Calculated properties

orthorhombic Y6Zn3Al2Ga in Immm by r²SCAN => mean nearest-neighbour (NN) distance of gallium for a coordination number of 8 3.081 Å
Ta3Fe3Ni3Al2Ga in Imm2 by r²SCAN => mean nearest-neighbour (NN) distance of gallium for a coordination number of 8 2.588 Å
orthorhombic Mg3Hf3Ir3InGa2 in Imm2 by HSE => mean nearest-neighbour (NN) distance of gallium for a coordination number of 8 2.758 Å